{"compound": "AlAg", "space_group": "P4/mmm", "method": "EAM (force field)", "alloy formation energy referenced to the Fm-3m phases of aluminum and silver [meV/atom]": -38.34}